First-principles data

r2SCAN run on Ta2Re4W (C2/m) finished: density of states within about 0.2 eV of the Fermi level = 0.639 states/eV per atom, shear modulus (Hill average) = 157.5 GPa, Young's modulus (Hill average) = 405.9 GPa, Poisson's ratio (Hill average) = 0.288, longitudinal speed of sound in a polycrystal = 5.219 km/s, transverse speed of sound in a polycrystal = 2.845 km/s